Simulation summary

When the reaction HfCl4 → HfCl3* + Cl* at a full inhibitor layer of benzoic acid (bound by PhCOOH + OH* → C7H5O2* + H2O; 5.0 per nm²) on amorphous HfO₂ film surface with an areal OH density of 6.7/nm² (1.19 nm² cell) is calculated with HSE06-D3(BJ)//r2SCAN+rVV10 (remark: not checked against measurements; one patch of a glass that a learned potential made), the energy of the adsorbed products relative to the separated reactants is 1.83 eV.